{"formula": "Hf3O8Sr2", "sg": "C2/m, No. 12", "case": "V_Hf defect, site 4h at 0 0.26 0.5", "xc": "HSE06 hybrid DFT", "transition level above valence band (+3/+2) [eV]": 1.00, "transition level below conduction band (+3/+2) [eV]": 4.95, "transition level above valence band (+2/+1) [eV]": 1.11, "transition level below conduction band (+2/+1) [eV]": 4.84, "transition level above valence band (+1/0) [eV]": 1.30, "transition level below conduction band (+1/0) [eV]": 4.65}
{"formula": "NSr2", "sg": "R-3m, No. 166", "xc": "r²SCAN+rVV10", "energy of formation [eV/atom]": -0.72}
{"formula": "MgO6RhSr2", "sg": "I4/m, No. 87", "case": "(001) facet, Sr2O2-terminated, with MgRhO4 beneath", "xc": "r2SCAN meta-GGA", "work function [eV]": 4.17}
{"formula": "C", "sg": "Fd-3m, No. 227", "case": "V_C defect", "xc": "HSE06 hybrid DFT", "transition level above valence band (-1/-2) [eV]": 4.88, "transition level below conduction band (-1/-2) [eV]": 0.43}
{"formula": "SrTi2O5", "sg": "Cmcm", "case": "(010) surface, ending in 2 O over Sr", "xc": "r2SCAN meta-GGA", "tensile surface stress averaged over directions [N/m]": 3.9}
{"formula": "BaSrMnSe3", "sg": "Pnma", "case": "(101) surface, ending in Mn over 3 Se", "xc": "r²SCAN+rVV10", "moment within spheres of topmost atoms (Mn) [μB]": 4.17}
{"formula": "CaAg2O4", "sg": "I41/a", "case": "Ca vacancy, in equilibrium with the phases into which the crystal would decompose", "xc": "r²SCAN with HSE06 band edges", "formation energy with Fermi level at valence band top (charge -2) [eV]": 8.15}
{"formula": "orthorhombic perovskite HfO3Sr", "sg": "Pnma, No. 62", "case": "V_Hf defect", "xc": "r²SCAN with HSE06 band edges", "remark": "further charges may be stable", "zero phonon line (electron capture at charge 0) [eV]": 3.94, "relaxation energy (electron capture at charge 0) [eV]": 3.28, "mean phonon energy (electron capture at charge 0) [meV]": 47, "lower bound on the Huang Rhys factor (electron capture at charge 0)": 70.0, "classical barrier to nonradiative capture (electron capture at charge 0) [eV]": 0.03}